First-principles data

gaseous Fe(CO)4(N2), name: tetracarbonyl(dinitrogen)iron | ωB97X-D3(BJ) | widest C–Fe–N angle: 180 deg